DFT results

Ca2RuZn3 (R-3m, rhombohedral) / r2SCAN / n(Ru 4d) per atom summed over filled states 8.1 / occupied Ru 4d band center relative to the Fermi level -1.64 eV / n(Zn 3d) per atom summed over filled states 10 / occupied Zn 3d band center relative to the Fermi level -7.37 eV
At4NaSc (P2/m, monoclinic) / r2SCAN shifted to the HSE06 gap + spin-orbit coupling / refractive index extrapolated to infinite wavelength 2.37 / electronic part of the relative permittivity (ε_el) 5.60 / real part of the complex refractive index at 589 nm 2.63 / optical anisotropy Δn in the long-wavelength limit 0.145 / double refraction for 589 nm light 0.346 / optical absorption edge at 1 μm⁻¹ (direct transitions only) 1.47 eV
AuO6ScSr2 (Fm-3m, cubic) / r2SCAN shifted to the HSE06 gap / refractive index extrapolated to infinite wavelength 2.23 / electronic part of the relative permittivity (ε_el) 4.97 / real part of the complex refractive index at 589 nm 2.33 / V-number 16 / optical absorption edge at 1 μm⁻¹ (direct transitions only) 3.42 eV / computed E_onset − E_g 0.14 eV
SSb2Te2 (Pnma, orthorhombic) / r2SCAN+rVV10 shifted to the HSE06 gap / computed E_onset − E_g 0.07 eV / optical absorption edge at 10 μm⁻¹ (direct transitions only) 0.58 eV / photovoltaic efficiency limit of a 0.5 μm film from direct optical transitions 8.6 %
AuLa2Pd (P2_1/m, monoclinic) / r2SCAN / average Bader charge of La 1.43 e / average Bader charge of Pd -1.39 e / average Bader charge of Au -1.48 e
Pt5W (P-62m, hexagonal) / r2SCAN / average Bader volume of W 12.6 Å^3 / average Bader volume of Pt 15.8 Å^3
Cl8PbPu2 (C2/m, monoclinic) / r2SCAN+rVV10 / total magnetic moment per atom 0.00 μ_B/atom
NbNi4Pt (F-43m, cubic) / r2SCAN / density of states at the Fermi level 0.51 per eV per atom
Rb3KBr4 (Pm-3m) / r2SCAN+rVV10 shifted to the HSE06 gap / refractive index extrapolated to infinite wavelength 1.60 / electronic part of the relative permittivity (ε_el) 2.57 / real part of the complex refractive index at 589 nm 1.62 / V-number 38 / optical absorption edge at 1 μm⁻¹ (direct transitions only) 5.55 eV / computed E_onset − E_g 0.01 eV
In3La2Mg6 (P-62m, hexagonal) / r2SCAN / average Bader volume of La 27.9 Å^3 / average Bader volume of Mg 12.7 Å^3 / average Bader volume of In 52.6 Å^3
AgAsCa (P-62m, hexagonal) / HSE06 / computed band gap E_g 0.00 eV
BaSmAuTe3 (Cmcm) / r2SCAN+rVV10 shifted to the HSE06 gap / refractive index n along [100] at λ = 589 nm 3.51 / n (E ∥ b, λ = 589 nm) 3.45 / n_c(589 nm) 3.58
CO5PuTl (P6_3/mmc, hexagonal) / r2SCAN+U / formation enthalpy -2.20 eV atom⁻¹
AlC4Ti3 (Pm-3m, cubic) / r2SCAN / unscreened free-electron (Drude) plasma energy 4.69 eV / energy of the lowest-lying plasmon 7.73 eV / solar absorptance of an opaque sample 45 % / VLT (10 nm film) 30 % / average interband contribution to Im(ε) in the 800–2500 nm range 29
Ir2NbSrTi (I-4m2, tetragonal) / r2SCAN / formation enthalpy -0.62 eV atom⁻¹
CuMnGaS3 (Cm) / r2SCAN / hull distance 23 meV atom⁻¹ / crystal binding energy relative to isolated atoms 3.96 eV atom⁻¹ / crystal density 4.03 g cm⁻³
C16H12O4Sn (P-42_1c, tetragonal) / r2SCAN+rVV10 / computed minimum vertical gap between the valence and conduction bands 4.06 eV / computed energy gap including spin-orbit interaction 4.04 eV
B4NiZr (Pbam, orthorhombic) / r2SCAN / formation enthalpy -0.61 eV atom⁻¹
Ac2FNTe (I-4m2, tetragonal) / r2SCAN shifted to the HSE06 gap + spin-orbit coupling / computed E_onset − E_g 0.14 eV / optical absorption edge at 10 μm⁻¹ (direct transitions only) 3.23 eV / direct absorption coefficient at 589 nm 0.00 per μm / photovoltaic efficiency limit of a 0.5 μm film from direct optical transitions 11.3 %
Cm2Ta2O7Cl2 (C2/m, monoclinic) / r2SCAN shifted to the HSE06 gap / refractive index extrapolated to infinite wavelength 2.11 / electronic part of the relative permittivity (ε_el) 4.44 / real part of the complex refractive index at 589 nm 2.15 / optical anisotropy Δn in the long-wavelength limit 0.026 / double refraction for 589 nm light 0.033 / V-number 36
Au2InGeTe4 (I-4) / r2SCAN+rVV10 / average Bader volume of Au 29.6 Å^3 / average Bader volume of In 25.4 Å^3 / average Bader volume of Ge 24.1 Å^3 / average Bader volume of Te 37.3 Å^3
Ni2P2Th (P4/nmm, tetragonal) / r2SCAN / Drude plasma energy ħΩ_p 3.20 eV / v_F,rms 3.69 ×10⁵ m/s / ρλ 20.6 ×10⁻¹⁶ Ω m² / smallest principal plasma frequency 2.61 eV / ω_p,max 3.46 eV / product of bulk resistivity and mean free path (ρ_0λ) along the optimal axis 16.7 ×10⁻¹⁶ Ω m²
GaSc (Pm-3m, cubic) / r2SCAN / lightness in the CIE L*a*b* color space 81 / CIE a* 1 / yellowness (b*) 1 / CIELAB chroma C* 1
Cr7Ti5 (P-3m1, trigonal) / r2SCAN / n(Ti 3d) per atom summed over filled states 2.8 / occupied Ti 3d band center relative to the Fermi level -1.20 eV / n(Cr 3d) per atom summed over filled states 5.2 / occupied Cr 3d band center relative to the Fermi level -1.61 eV